DFT results

| formula | system | theory | remark | average formation energy per adsorbed species at 6.3 per square nanometre, relative to I2 in the gas phase [eV] | average formation energy per adsorbed species at 7.2 per square nanometre, relative to I2 in the gas phase [eV] | average formation energy per adsorbed species at 8.1 per square nanometre, relative to I2 in the gas phase [eV] |
|---|---|---|---|---|---|---|
| an adlayer of atomic I on Si/Ti-terminated C54-TiSi2(131) (axes a < b < c) | 1.11 nm² cell | rev-vdW-DF2 | not checked against measurements | -1.72 | -1.53 | -1.37 |